r²SCAN run on Mn5Ge [Amm2] finished: weighted surface energy of the Wulff shape = 1.32 J/m², area fraction of the dominant facet family in the Wulff shape = 38 %, equilibrium morphology flatness = 1.03, elongation of the Wulff shape = 1.01, Wulff shape sphericity Ψ = 0.93, ΔEf (5 nm particle) = 0.101 eV/atom
r2SCAN+U run on BaNi₂F₆ (barium nickel fluoride) [P-31m] finished: elongation of the Wulff shape = 1, equilibrium morphology flatness = 1.06, weighted surface energy of the Wulff shape = 0.53 J/m², ΔEf (5 nm particle) = -2.867 eV/atom, Wulff shape sphericity Ψ = 0.91